Simulation summary

1. Mn$_{2}$Co$_{3}$Ge (space group P$\bar{3}$m1), Al-on-Ge substitution, 1 in 6: GGA-PBEsol cell length a 3.987 Å, unit cell dimension c 9.778 Å, mean distance between the dopant and its 8 nearest neighbours 2.462 Å, relative change in mean atomic volume -0.193 %
2. Na2BSO4F3 (space group P-1), N substituting for O (site 2 of 4), 12.5% N: HSE cell length a 6.717 Å, length of lattice vector b 6.667 Å, unit cell dimension c 6.733 Å, mean shortest interatomic distance from the doping site 1.537 Å, relative change in mean atomic volume 1.150 %
3. InGa$_{2}$P$_{3}$ (space group Pmn2$_{1}$): r²SCAN cell length a 3.953 Å, length of lattice vector b 11.94 Å, unit cell dimension c 5.587 Å
4. Ca$_{3}$V$_{2}$O$_{8}$ (space group C2/m), Nb-on-vanadium substitution, 1 in 8: HSE cell length a 10.09 Å, length of lattice vector b 5.563 Å, unit cell dimension c 6.746 Å, mean distance between the dopant and its 4 nearest neighbours 1.834 Å, relative change in mean atomic volume 1.716 %
5. Pd$_{2}$In$_{3}$ (space group P$\bar{3}$m1): r²SCAN (remark: doubtful: the k-mesh, or the interpolation on it, may be too coarse) cell length a 4.550 Å, unit cell dimension c 5.565 Å; vs experiment: a = 4.53, c = 5.5 Å (D5_13 type)
6. B$_{3}$Si (space group Imma), Cl-on-B substitution (site 2 of 4), 1 in 48: r²SCAN cell length a 8.393 Å, length of lattice vector b 12.65 Å, unit cell dimension c 6.241 Å, mean distance between the dopant and its 6 nearest neighbours 2.463 Å, relative change in mean atomic volume 1.671 %
7. γ-TiCu (space group P4/nmm), Li substituting for Cu, 12.5% Li: r²SCAN cell length a 3.093 Å, unit cell dimension c 5.933 Å, mean distance between the dopant and its 9 nearest neighbours 2.604 Å, relative change in mean atomic volume 0.645 %
8. rhombohedral LaAlO$_{3}$, W-on-Al substitution, 1 in 8: r²SCAN cell length a 5.434 Å, unit cell dimension c 13.19 Å, mean distance between the dopant and its 6 nearest neighbours 2.053 Å, relative change in mean atomic volume 3.060 %